Compound & Space group & Functional & Magnetic moment [Bohr magnetons per atom] \\
\hline
PbThF8 & I-4 & r²SCAN+rVV10 & 0.00 \\